Simulation summary

Ta2Nb7 (space group C2/m) was studied in GGA-PBEsol (remark: without LO-TO splitting), where its highest Γ-point phonon frequency equals 203 cm-1. Within GGA-PBEsol, Mg2Ir3Sb (magnesium iridium antimonide) (space group P-3m1) (remark: without LO-TO splitting) is found to have a highest Γ-point phonon frequency of 329 cm-1. Within PET-OMAD-S (machine-learned potential), Ba3CuIn (space group C2/m) (remark: without LO-TO splitting) is found to have a highest Γ-point phonon frequency of 162 cm-1. Within PET-MAD-S 1.6 (machine-learned potential), ScInTe2 (scandium indium telluride) (space group R-3m) (remark: without LO-TO splitting) is found to have a highest Γ-point phonon frequency of 226 cm-1.